Calculated properties

Q: What does DFT-PBE give for Al2N5Sc2Y (space group Cm, #8)?
A: The mean atomic volume is 11.1 Å³ per atom.

Task: estimate the DFT-PBEsol result for Ge2NiPd (space group Pmn2_1, #31) (+1.5% (001) biaxial strain).
Answer: mean atomic volume 14.7 Å³ per atom